Q: What does r2SCAN on HSE06 geometries give for the point defect Hf_i in silicon-I (charge 0, spin 1, about C3v symmetry, nucleus: Si with 4 Si at 2.33 to 2.48 Å and 1 Hf at 2.82 Å, 2.82 Å from the atom with the most spin, mean of 3 alike) (remark: the ground state is unsure; sensitive to the k-mesh; the isotropic part lacks core polarization)?
A: The isotropic part of the ²⁹Si hyperfine tensor is 1.05 MHz and the anisotropic part b of the silicon-29 hyperfine interaction (where A∥ = a + 2b) is -2.21 MHz.